{"formula": "CaZnSn(110) surface", "sg": "F-43m", "case": "4.7 Å thick layer", "xc": "r2SCAN+D3(BJ)-ATM", "surface energy [J/m²]": 0.9}
{"formula": "InAl2NAs2", "sg": "I-4m2", "xc": "CAM-B3LYP", "computed widest gap near the Fermi level [eV]": 2.826, "computed gap between filled and empty levels [eV]": 2.826}
{"formula": "D019 Mg3Y", "xc": "rSCAN", "density of states within about 0.4 eV of the Fermi level [states/eV per atom]": 0.711}
{"formula": "gamma2-Mn5Al8", "case": "Re-for-Mn substitution (Re_Mn) (next to 6 Al and 6 Mn), substitution level 1/10", "xc": "PBEsol", "remark": "doubtful", "density of states within about 0.4 eV of the Fermi level [states/eV per atom]": 0.650, "spin polarisation near the Fermi level [%]": 1.04, "net spin moment of the cell [μB]": 0.117, "largest spin moment on one atom [μB]": 1.236}